Simulation summary

We ran HSE06 on substitutional Au on the Si site in beta-Si3N4 (in its lowest form at each charge) (remark: the spin is unsure; not checked against measurements) and found that its variation in defect formation energy with Fermi level at the top of the valence band, charge state -1, isotropic volume change of -1.5% is 252 meV, its variation in defect formation energy with Fermi level at the top of the valence band, charge state -1, isotropic volume change of +1.5% is -256 meV, its ΔE_form (-2% biaxial strain, (001) plane, q = -1, E_F at VBM) is 420 meV, its ΔE_form (+2% biaxial strain, (001) plane, q = -1, E_F at VBM) is -571 meV, its ΔE_form (-1% strain, uniaxial stress ∥ [100], q = -1, E_F at VBM, most stable orientation) is -16 meV and its ΔE_form (+1% strain, uniaxial stress ∥ [100], q = -1, E_F at VBM, most stable orientation) is -170 meV.

We ran HSE06 on an Al vacancy defect in rhombohedral AlLaO3 (in its lowest form at each charge) (remark: rough, as the host's stress is far from linear; not checked against measurements) and found that its variation in defect formation energy with Fermi level at the top of the valence band, charge state -3, isotropic volume change of -1.5% is 178 meV, its variation in defect formation energy with Fermi level at the top of the valence band, charge state -3, isotropic volume change of +1.5% is -189 meV, its ΔE_form (+2% biaxial strain, (001) plane, q = -3, E_F at VBM) is -715 meV, its change in defect formation energy at -1% strain under uniaxial stress along [100], charge state -3, Fermi level at the VBM is -198 meV and its change in defect formation energy at +1% strain under uniaxial stress along [100], charge state -3, Fermi level at the VBM is -143 meV.